Computed values

monoclinic ZrAgSi2O7 in C2 by r²SCAN => total magnetic moment per atom 0.00 μB per atom
rhombohedral Be2ZnCsF8 in R-3 by r²SCAN => total magnetic moment per atom 0.08 μB per atom
tetragonal AlNi2Ti2 in P4_2/mnm by r²SCAN => total magnetic moment per atom 0.00 μB per atom
orthorhombic Np3Se5 in Pnma by r²SCAN => total magnetic moment per atom 1.38 μB per atom
tetragonal Sn3Ir4NiLa2 in P-4m2 by r²SCAN => total magnetic moment per atom 0.00 μB per atom
triclinic Gd5As2O10F in P1 by r²SCAN => total magnetic moment per atom 0.00 μB per atom
orthorhombic Bi2Sc5As in Pnma by r²SCAN => total magnetic moment per atom 0.11 μB per atom
monoclinic C6H18O6P3RuS6 in C2/c by r2SCAN+rVV10 => total magnetic moment per atom 0.03 μB per atom
SrLa2YCo in P4/mmm by r²SCAN => total magnetic moment per atom 0.00 μB per atom
cubic Nb3CrSr4O12 in Im-3m by r2SCAN+U => total magnetic moment per atom 0.05 μB per atom
BiNpCl2F6 in Pmmn by r2SCAN+rVV10 => total magnetic moment per atom 0.00 μB per atom
hexagonal Al3TiZr2 in P6_3/mmc by r²SCAN => total magnetic moment per atom 0.14 μB per atom
Rb3YPu2Se6 in C2/m by r2SCAN+rVV10 => total magnetic moment per atom 0.00 μB per atom
monoclinic IrNi3Fe2 in P2_1/m by r²SCAN => total magnetic moment per atom 1.52 μB per atom
rhombohedral CrCuS2 in R3m by r²SCAN => total magnetic moment per atom 0.00 μB per atom
monoclinic USrRb2S4 in P2/m by r2SCAN+rVV10 => total magnetic moment per atom 0.25 μB per atom
FeV2O6 in P1 by r2SCAN+U => total magnetic moment per atom 0.00 μB per atom
RbCrSe2 in R-3m by r2SCAN+rVV10 => total magnetic moment per atom 0.75 μB per atom
monoclinic In3Pd2Ba8 in C2/m by r²SCAN => total magnetic moment per atom 0.06 μB per atom
monoclinic Fe3Mn4Sc2C3 in C2/c by r²SCAN => total magnetic moment per atom 0.00 μB per atom
La2Fe2Si2C in C2/m by r²SCAN => total magnetic moment per atom 0.00 μB per atom
tetragonal Au5ZrMg4 in P4/mmm by r²SCAN => total magnetic moment per atom 0.07 μB per atom
K3MgPu2O9 in P-3m1 by r²SCAN => total magnetic moment per atom 0.07 μB per atom
monoclinic ScMn3Mg2S8 in C2/m by r²SCAN => total magnetic moment per atom 0.28 μB per atom